Calculated properties

## ordered Si0.5Ge0.5 (No. 8), +3% uniaxial deformation along [100], cell otherwise fixed
DFT (LDA) results
remark: doubtful: the gap is so narrow that the bands may be crossed or inverted
computed energy gap: 0.13 eV
measured: Si0.5Ge0.5 (alloy, amorphous): optical gap 1.45 eV (film, hydrogenated a-Si,Ge:H, about 50 at.% Ge, glow discharge, Tauc plot)

## HfO6Pb2Ta (No. 123), +1% isotropic strain within the (001) plane
PET-OMAD-S (machine-learned potential) results
V/N: 13.7 A^3/atom

## O2SrZn (No. 62)
DFT (PBE) results
formation energy per atom: -2.07 eV per atom

## AlAs2B (No. 160), constrained to the AlBP2 lattice
DFT (LDA) results
elastic tensor component C33: 338.0 GPa
elastic tensor component C44: 38.57 GPa
Poisson's ratio (Voigt–Reuss–Hill average): 0.339
polycrystalline longitudinal sound velocity: 6.775 km/s
transverse acoustic velocity vT in polycrystalline form: 3.341 km/s
θD from elastic constants: 446.9 K